{"formula": "La2RhIn8", "sg": "P4/mmm", "xc": "PBEsol", "remark": "doubtful: the average over energy may be far from the value at the Fermi level itself, and can even change the other way", "density of states within about 0.4 eV of the Fermi energy [states/eV per atom]": 0.420}
{"formula": "Sc2AlNbO7", "sg": "Cm", "case": "neutral missing O atom (site 2 of 5), 33-atom cell, from the pure elements", "xc": "r²SCAN+D3(BJ)-ATM", "energy of formation [eV]": 6.75}
{"formula": "Ti2NiAu", "sg": "P4mm", "case": "(110) surface, 11.1 Å film", "xc": "HSE06", "remark": "doubtful: it includes the strain energy of another functional's geometry", "surface energy σ [J m-2]": 1.67}
{"formula": "YSiO", "sg": "R-3m", "case": "(11-20) face, 5.6 Å film", "xc": "r²SCAN", "remark": "doubtful", "E_vac − EF [eV]": 3.43}
{"formula": "BaSrMgS2I2", "sg": "I4mm", "xc": "PBEsol", "longitudinal wave speed cL in a polycrystal [km s⁻¹]": 3.709, "vt (polycrystal) [km s⁻¹]": 2.058, "elastic Debye temperature θD [K]": 220.5}
{"formula": "ZrTi3V2Si6", "sg": "Pm", "case": "neutral missing Ti atom (next to 8 Si, 2 Ti and 2 V), 24-atom cell", "xc": "r²SCAN", "average outward displacement of the defect's nearest neighbors [angstrom]": -0.050, "largest displacement of a host atom [angstrom]": 0.171}
{"formula": "Zr3NbCu2", "sg": "P4/mmm", "xc": "PBEsol", "lowest ω_opt(Γ) (< 0 if imaginary) [cm-1]": 79.28}
{"formula": "GdBiS3", "sg": "Cm", "xc": "r²SCAN", "remark": "doubtful: it includes the strain energy of another functional's geometry", "E_f [eV atom⁻¹]": -1.28}
{"formula": "TaNbP2", "sg": "Pc", "case": "(010) face, 4.7 Å film", "xc": "SCAN+rVV10", "remark": "doubtful", "E_vac − EF [eV]": 4.65}
{"formula": "CdSnO3", "sg": "R3c", "case": "(11-20) face, 8.3 Å film", "xc": "GAM", "ionisation energy [eV]": 6.34}
{"formula": "YZrAs", "sg": "I4/mmm", "case": "(100) face, 6.1 Å film", "xc": "HISS", "remark": "doubtful: it includes the strain energy of another functional's geometry", "surface energy σ [J m-2]": 1.48}
{"formula": "CrSeBr", "sg": "P3m1", "case": "sheet, 1 layer", "xc": "HSE06", "largest atomic spin magnetic moment [μB]": 3.218}
{"formula": "AlInGe2O7", "sg": "Imma", "xc": "MACE-MPA-0 (machine-learned potential)", "E_f [eV atom⁻¹]": -1.93}
{"formula": "SrY4Se5", "sg": "R-3m", "xc": "r²SCAN", "unit-cell parameter a [angstrom]": 4.141, "cell length c [angstrom]": 50.56}
{"formula": "MgHgSe2", "sg": "P1", "case": "Au substituting for Hg (site 2 of 2), 12.5% Au", "xc": "r²SCAN+D4", "net spin magnetization integrated over the cell [μB]": 1, "largest atomic spin magnetic moment [μB]": 0.302}
{"formula": "CdZn2Se3", "sg": "P21/m", "case": "sheet, 1 layer", "xc": "HSE06+D3", "ionisation energy [eV]": 6.64}